crystal  space group  case  method  result
rhombohedral Ni2ZrSnO6  R3, no. 146  at 300 kelvin  r2SCAN+U  frequency below which heat is carried in 100 nm grains (50%) 95 cm-1; frequency below which heat is carried in 100 nm grains (90%) 226 cm-1
monoclinic Sr3CuPtO6  C2/c, no. 15  at 300 kelvin  r²SCAN  lattice thermal conductivity 5.1 W/(m K); isotopically pure lattice thermal conductivity 5.1 W/(m K); lattice thermal conductivity in 100 nm grains 3.7 W/(m K); lattice thermal diffusivity 2.1 mm²/s; isochoric heat capacity 2.47 MJ/(m³ K); heat capacity weighted anharmonic linewidth percent of frequency 1.6